MnGeO4 [Cmmm] by r2SCAN+rVV10 => ΔH<sub>f</sub> -1.99 eV atom⁻¹
Cr15 Cs1 Mo2 Nb18 Si8 Te2 V12 [P-6m2] by r²SCAN => ΔH<sub>f</sub> -0.24 eV atom⁻¹